Calculated properties

formula	system	theory	remark	desorption energy of the gas-phase product [eV]
a-SiO2 with Si-CH3 species at an areal density of 4.1 nm⁻²	etch step (*O)3Si(CH3) + HF(g) + H2O(g) → (*O)2SiF(CH3) + *OH + H2O(g) (HF breaking the Si-O back bond, with H2O as the proton's relay), at the silicon atom originally bound to oxygen at 1.61, 1.64 and 1.66 Å and to carbon at 1.84 Å, with the 1.66 Å bond being cleaved, 1.45 nm² slab model	r2SCAN+rVV10	not checked against measurements; a better way to the gas may need less; may include the release of crowding strain; one patch of a glass that a learned potential made; one site of one small amorphous model	0.69